DFT results

Q: What does r2SCAN give for the neutral Pt vacancy (next to 2 Ag and 10 Pt) in Pt13Ag3 [P-6m2] (48-atom host supercell)?
A: The mean outward shift of the defect site's first shell of neighbours is -0.056 Å and the largest shift of a host atom is 0.119 Å.

Q: What does TPSS give for Na substituting for Mo in Mo [Im-3m] (1 in 32) (remark: doubtful: it includes the strain energy of another functional's geometry)?
A: The substitution energy is 3.36 eV.